Q: What does r2SCAN molecular dynamics give for one impact of a neutral 25 eV He atom on fluorinated monoclinic HfO2(-111), with 18.3 F per nm² (incident along the normal, aimed at a point 0.1 Å from the highest Hf atom, on a line that passes 0.54 Å from F 1.8 Å above the top and 0.10 Å from Hf at the top, slab at 0 K, depths below the host's highest atom, negative above it) (remark: one trajectory, not a mean)?
A: The potential energy gained by the system at time 89.2 fs is 4.26 eV.

Task: estimate the r2SCAN molecular dynamics result for the recoil ejection of HCl from the surface of α-quartz SiO2(0001) with 9.7 geminal silanols per nm² after addition of 4.2 HCl per nm² (one trajectory at 0 K in a 1.44 nm² cell, HCl (no covalent bonds to the surface, H 0.93 Å under the highest atom) recoiling as a whole along the outward normal with 0.381 eV) (remark: may be off, as the trajectory didn't conserve energy well).
Answer: potential energy gained by the system at time 35.8 fs 0.02 eV, potential energy gained by the system at time 74.8 fs 0.06 eV, potential energy gained by the system at time 113.8 fs 0.08 eV, potential energy gained by the system at time 157.3 fs 0.11 eV, potential energy gained by the system at time 203.8 fs 0.12 eV and potential energy gained by the system at time 254.8 fs 0.14 eV

Task: estimate the r2SCAN molecular dynamics result for one impact of a neutral 25 eV Ar atom on Si0.5Ge0.5(100)-(2×1), with one Cl on each dimer atom (incident along the normal, aimed at a point 0.1 Å from the highest Si atom, on a line that passes 0.64 Å from Cl 1.9 Å above the top and 0.10 Å from Si at the top, slab at 0 K, depths below the host's highest atom, negative above it) (remark: one trajectory, not a mean).
Answer: potential energy gained by the system at time 507.3 fs 11.07 eV and potential energy gained by the system at time 675.3 fs 9.46 eV

Task: estimate the r2SCAN molecular dynamics result for one impact of a neutral 25 eV O atom on reconstructed adsorbate-free β-Si3N4(0001) (incidence ⊥ surface, N 1.78 Å off the incident axis at depth 0.8 Å, Si 0.46 Å off it at depth 1.9 Å, slab T = 0 K, depth from the top host atom (+ below, − above)) (remark: one trajectory, not a mean).
Answer: potential energy gained by the system at time 24.7 fs 8.53 eV, potential energy gained by the system at time 32.2 fs 9.64 eV, potential energy gained by the system at time 48.3 fs 14.12 eV, potential energy gained by the system at time 71.8 fs 13.01 eV, potential energy gained by the system at time 122.4 fs 8.48 eV and potential energy gained by the system at time 185.6 fs 6.07 eV